Simulation summary

At the transition-state theory on rev-vdW-DF2//r2SCAN+rVV10 level, the reaction O-Zr(NMe2)3* + O3 → O-Zr(NMe2)2(NMeCH2-OOOH)* (oxidant's insertion; following O-H* + Zr(NMe2)4 → O-Zr(NMe2)3* + HNMe2; the grafted Zr is bonded to one O and one OH of the surface) on low-cristobalite SiO2(101) with 4.9 single silanol groups per square nanometre (1.63 nm² cell) (remark: not checked against measurements; a higher saddle may lie on the way; a lower path may exist; a spin crossing wasn't calculated; an electron probably moves on adsorption; its electronic state is in doubt; one determinant describes ozone poorly; other bonds change too; the starting surface has a lower form; the surface has already gained unpaired spins) shows a log10 k_ads→TS (k in s⁻¹) at 100 °C of 2.4, a log10 k_ads→TS (k in s⁻¹) at 200 °C of 4.7, a log10 k_ads→TS (k in s⁻¹) at 300 °C of 6.2 and a log10 k_ads→TS (k in s⁻¹) at 400 °C of 7.3.